Relaxed structures from a DFT study of AsH3 adsorbed on α-cristobalite SiO2(101) with 4.9 F per nm²

They can include metastable forms and reference structures, such as a clean host or a free molecule. Learned potentials proposed many of the starting structures, and made any amorphous part.

A slab (AsF8H11O56Si32), relaxed in r2SCAN+rVV10 with the first 40 atoms held:
108
Lattice="12.8567 0 0 -2.0524 12.6918 0 0 0 25" pbc="T T F"
H 7.08 2.814 5
H 3.353 5.987 5
H -0.375 9.16 5
H 8.755 12.333 5
H 1.73 0.184 5.474
H 10.859 3.357 5.474
H 7.132 6.53 5.474
H 3.405 9.703 5.474
O 5.86 1.102 6.332
O 2.133 4.275 6.332
O 11.262 7.448 6.332
O 7.535 10.621 6.332
Si 6.589 2.542 6.355
Si 2.862 5.715 6.355
Si -0.866 8.888 6.355
Si 8.264 12.061 6.355
Si 2.254 0.294 6.843
O 9.267 0.518 6.773
Si 11.383 3.467 6.843
O 5.539 3.691 6.773
Si 7.656 6.64 6.843
O 1.812 6.864 6.773
Si 3.929 9.813 6.843
O 10.941 10.037 6.773
O 0 2.816 6.898
O 9.129 5.989 6.898
O 5.402 9.162 6.898
O 1.675 12.335 6.898
Si 5.232 0.017 7.345
O 2.383 1.84 7.29
Si 1.505 3.19 7.345
O 11.512 5.013 7.29
Si 10.634 6.363 7.345
O 7.785 8.186 7.29
Si 6.907 9.536 7.345
O 4.058 11.358 7.29
O 7.806 2.577 7.414
O 4.078 5.75 7.414
O 0.351 8.923 7.414
O 9.48 12.096 7.414
Si 9.104 1.718 7.845
Si 5.376 4.892 7.845
Si 1.649 8.065 7.845
Si 10.778 11.237 7.845
O 10.408 2.673 7.866
O 6.68 5.846 7.865
O 2.953 9.019 7.865
O -0.775 12.192 7.865
O 5.259 0.648 8.834
O 1.536 3.82 8.833
O 10.669 6.993 8.833
O 6.938 10.161 8.835
O 8.905 1.122 9.33
O 5.174 4.299 9.33
O 1.446 7.472 9.33
O 10.578 10.642 9.331
Si 4.71 0.36 10.323
O 0.249 2.099 10.316
Si 0.991 3.535 10.324
O 9.389 5.27 10.312
Si 10.12 6.71 10.323
O 5.664 8.432 10.321
Si 6.391 9.875 10.326
O 1.926 11.61 10.307
O -0.057 4.688 10.743
O 9.072 7.86 10.741
O 5.34 11.025 10.743
Si 9.518 1.268 10.82
O 3.654 1.499 10.752
Si 5.793 4.434 10.818
Si 2.065 7.619 10.817
Si -1.664 10.789 10.82
O 10.989 0.61 10.883
O 7.27 3.787 10.866
O 3.537 6.964 10.87
O -0.193 10.129 10.882
O 9.663 2.82 11.242
O 2.207 9.169 11.246
O -1.52 12.342 11.241
Si 12.496 0.985 11.306
Si 8.773 4.157 11.3
O 5.926 5.984 11.255
Si 5.041 7.323 11.311
Si 1.314 10.504 11.304
O 5.929 0.396 11.38
O 2.21 3.574 11.377
O 11.335 6.748 11.385
O 7.609 9.922 11.383
O 8.536 0.489 11.828
Si 3.508 2.72 11.803
O 4.833 3.626 11.821
Si -0.217 5.899 11.796
O 1.083 6.843 11.829
Si 8.911 9.071 11.798
O 10.214 10.011 11.833
Si 5.18 12.239 11.796
F 12.53 1.555 12.771
F 8.8 4.728 12.765
F 5.074 7.908 12.771
F 1.347 11.08 12.766
F 3.292 2.148 13.246
F -0.417 5.322 13.24
F 8.702 8.489 13.238
F 4.972 11.661 13.237
As 3.118 5.638 14.414
H 2.6 7.04 14.659
H 1.949 5.011 15.142
H 3.97 5.667 15.665

A slab (AsF8H11O56Si32), relaxed in r2SCAN+rVV10 with the first 40 atoms held:
108
Lattice="12.8567 0 0 -2.0524 12.6918 0 0 0 25" pbc="T T F"
H 7.08 2.814 5
H 3.353 5.987 5
H -0.375 9.16 5
H 8.755 12.333 5
H 1.73 0.184 5.474
H 10.859 3.357 5.474
H 7.132 6.53 5.474
H 3.405 9.703 5.474
O 5.86 1.102 6.332
O 2.133 4.275 6.332
O 11.262 7.448 6.332
O 7.535 10.621 6.332
Si 6.589 2.542 6.355
Si 2.862 5.715 6.355
Si -0.866 8.888 6.355
Si 8.264 12.061 6.355
Si 2.254 0.294 6.843
O 9.267 0.518 6.773
Si 11.383 3.467 6.843
O 5.539 3.691 6.773
Si 7.656 6.64 6.843
O 1.812 6.864 6.773
Si 3.929 9.813 6.843
O 10.941 10.037 6.773
O 0 2.816 6.898
O 9.129 5.989 6.898
O 5.402 9.162 6.898
O 1.675 12.335 6.898
Si 5.232 0.017 7.345
O 2.383 1.84 7.29
Si 1.505 3.19 7.345
O 11.512 5.013 7.29
Si 10.634 6.363 7.345
O 7.785 8.186 7.29
Si 6.907 9.536 7.345
O 4.058 11.358 7.29
O 7.806 2.577 7.414
O 4.078 5.75 7.414
O 0.351 8.923 7.414
O 9.48 12.096 7.414
Si 9.104 1.718 7.845
Si 5.376 4.891 7.845
Si 1.649 8.064 7.845
Si 10.778 11.238 7.845
O 10.408 2.673 7.866
O 6.68 5.846 7.865
O 2.953 9.019 7.865
O -0.774 12.192 7.865
O 5.266 0.648 8.833
O 1.536 3.816 8.835
O 10.662 6.994 8.834
O 6.936 10.167 8.832
O 8.9 1.125 9.33
O 5.176 4.296 9.331
O 1.449 7.469 9.33
O 10.577 10.644 9.33
Si 4.718 0.366 10.323
O 0.258 2.092 10.322
Si 0.99 3.533 10.326
O 9.383 5.264 10.309
Si 10.115 6.704 10.323
O 5.653 8.446 10.316
Si 6.391 9.884 10.324
O 1.93 11.619 10.313
O 3.669 1.518 10.739
O -0.06 4.685 10.741
O 5.344 11.035 10.746
Si 9.517 1.271 10.819
Si 5.791 4.444 10.819
Si 2.064 7.617 10.819
O 9.059 7.845 10.751
Si -1.661 10.784 10.817
O 10.989 0.615 10.87
O 7.262 3.785 10.881
O 3.535 6.958 10.882
O -0.186 10.133 10.871
O 9.662 2.822 11.245
O 5.935 5.997 11.239
O 2.209 9.169 11.24
Si 12.493 0.981 11.309
Si 8.77 4.157 11.304
Si 5.042 7.332 11.306
Si 1.318 10.505 11.302
O -1.529 12.334 11.253
O 5.932 0.404 11.383
O 2.207 3.578 11.384
O 11.333 6.745 11.38
O 7.613 9.922 11.376
O 8.535 0.497 11.83
Si 3.509 2.726 11.798
O 4.812 3.667 11.833
Si -0.22 5.897 11.797
O 1.082 6.839 11.83
Si 8.909 9.066 11.799
O 10.228 9.984 11.822
Si 5.182 12.246 11.801
F 12.52 1.557 12.773
F 8.803 4.734 12.766
F 5.075 7.901 12.771
F 1.346 11.075 12.767
F 3.3 2.143 13.236
F -0.428 5.317 13.237
F 8.696 8.505 13.246
F 4.968 11.667 13.241
H 8.849 11.827 13.357
H 10.026 0.601 14.684
H 7.408 11.2 14.841
As 8.71 11.978 14.861

A slab (AsF8H11O56Si32), relaxed in r2SCAN+rVV10 with the first 40 atoms held:
108
Lattice="12.8567 0 0 -2.0524 12.6918 0 0 0 25" pbc="T T F"
H 7.08 2.814 5
H 3.353 5.987 5
H -0.375 9.16 5
H 8.755 12.333 5
H 1.73 0.184 5.474
H 10.859 3.357 5.474
H 7.132 6.53 5.474
H 3.405 9.703 5.474
O 5.86 1.102 6.332
O 2.133 4.275 6.332
O 11.262 7.448 6.332
O 7.535 10.621 6.332
Si 6.589 2.542 6.355
Si 2.862 5.715 6.355
Si -0.866 8.888 6.355
Si 8.264 12.061 6.355
Si 2.254 0.294 6.843
O 9.267 0.518 6.773
Si 11.383 3.467 6.843
O 5.539 3.691 6.773
Si 7.656 6.64 6.843
O 1.812 6.864 6.773
Si 3.929 9.813 6.843
O 10.941 10.037 6.773
O 0 2.816 6.898
O 9.129 5.989 6.898
O 5.402 9.162 6.898
O 1.675 12.335 6.898
Si 5.232 0.017 7.345
O 2.383 1.84 7.29
Si 1.505 3.19 7.345
O 11.512 5.013 7.29
Si 10.634 6.363 7.345
O 7.785 8.186 7.29
Si 6.907 9.536 7.345
O 4.058 11.358 7.29
O 7.806 2.577 7.414
O 4.078 5.75 7.414
O 0.351 8.923 7.414
O 9.48 12.096 7.414
Si 9.104 1.718 7.845
Si 5.376 4.892 7.845
Si 1.649 8.065 7.844
Si 10.778 11.237 7.845
O 10.408 2.673 7.866
O 6.68 5.847 7.865
O 2.953 9.019 7.865
O -0.775 12.192 7.865
O 5.261 0.648 8.833
O 1.535 3.82 8.832
O 10.668 6.993 8.833
O 6.938 10.162 8.835
O 8.903 1.123 9.33
O 5.175 4.298 9.33
O 1.444 7.472 9.329
O 10.578 10.642 9.33
Si 4.713 0.36 10.323
O 0.248 2.102 10.316
Si 0.988 3.538 10.323
O 9.382 5.273 10.313
Si 10.119 6.711 10.324
O 5.658 8.44 10.322
Si 6.391 9.88 10.326
O 1.927 11.612 10.308
O 3.657 1.502 10.749
O -0.057 4.692 10.743
O 9.071 7.865 10.739
O 5.342 11.032 10.741
Si 9.517 1.271 10.819
Si 5.792 4.439 10.819
Si 2.061 7.619 10.817
Si -1.664 10.791 10.819
O 10.989 0.612 10.882
O 7.266 3.788 10.873
O 3.532 6.96 10.868
O -0.193 10.132 10.882
O 9.662 2.823 11.239
O 2.208 9.17 11.241
O -1.52 12.344 11.238
Si 12.496 0.987 11.305
Si 8.771 4.16 11.303
O 5.924 5.989 11.252
Si 5.036 7.327 11.307
Si 1.315 10.505 11.303
O 5.929 0.4 11.381
O 2.208 3.575 11.377
O 11.332 6.748 11.386
O 7.608 9.924 11.384
O 8.536 0.493 11.83
Si 3.506 2.721 11.798
O 4.822 3.642 11.823
Si -0.22 5.901 11.801
O 1.079 6.847 11.829
Si 8.911 9.073 11.798
O 10.213 10.015 11.832
Si 5.181 12.243 11.797
F 12.529 1.555 12.77
F 8.802 4.73 12.767
F 5.058 7.899 12.772
F 1.349 11.08 12.765
F 3.292 2.157 13.244
F -0.424 5.319 13.241
F 8.702 8.49 13.236
F 4.973 11.662 13.237
H 3.133 5.501 13.333
As 3.581 5.565 14.784
H 2.979 6.949 14.932
H 2.292 4.903 15.233
